HSE06@PBE gives Zn2Hg2S3Se in Pm, no. 6 (using the Cd2Zn2S3Se cell parameters) a calculated bandgap of 0.95 eV.

PBE gives manganese diboride in P6/mmm, no. 191 (+1.6% equibiaxial strain in (0001)) an average DOS within approximately ±0.4 eV of the Fermi level of 0.247 states/eV per atom and a maximum spin magnetic moment on a single atom of 2.272 μ_B. When unstrained MnB2 (P6/mmm) is measured, the ordered moment is 2.6 μB (for Mn, 77 K).

RPBE gives AlInGaScO6 in Cm, no. 8 (+1.6% [010] uniaxial strain, lateral dimensions fixed) a calculated bandgap of 2.85 eV.

GFN1-xTB (tight binding) predicts that gallium(III) arsenide in R-3m, no. 166 (using the GaP cell parameters) has a lowest ω_opt(Γ) (< 0 if imaginary) of 22.38 cm-1.

r²SCAN+rVV10 gives AlB3N4 in C2/m, no. 12 a harmonic mean of the directional hole effective masses of 1.309 m_0.

GLLB-SC gives a two-dimensional crystal of CaH4ZnO4 (+0.5% equibiaxial in-plane strain) (remark: doubtful) a harmonic mean of the directional hole effective masses of 1.672 m_0.

LDA predicts that rock-salt indium(II) selenide in Fm-3m, no. 225 (remark: doubtful: it includes the strain energy of another functional's geometry) has a total energy with respect to the P-6m2 structure of 25.90 meV per atom.

LDA predicts that tantalum monocarbide in P-62m, no. 189 (using the TaN cell parameters) has a mean NN distance of 2.101 Å and a C-site bond length averaged over the 5 nearest neighbours of 2.117 Å.